First-principles data

When Mg6SiSnGe (space group Imm2) is calculated with PBE, the atomic volume is 23.2 Å3/atom.
When InGaSSe (space group R3m) is calculated with PBE+D3(BJ), the electron band mass is 0.13 mₑ.
We ran PBE on Ru2CoPtSi8 (space group P2/m) and found that its atomic volume is 14.9 Å3/atom.
When a neutral antimony-on-arsenic antisite defect in BiSbAs2O10 (space group P-1) (supercell size: 28 atoms) is calculated with PBE, the average outward displacement of the defect's nearest neighbors is 0.164 Å and the max. displacement of host atoms is 0.190 Å.